Within r2SCAN, orthorhombic Ba4CaZr3O11 [Amm2, No. 38] is found to have a theoretical band gap E_g of 3.46 eV.
hexagonal Tb3Ta2B10 [P6/mmm, No. 191] was studied in PBE, where its modulus of rigidity equals 198.9 GPa and its Young's modulus of elasticity equals 455 GPa.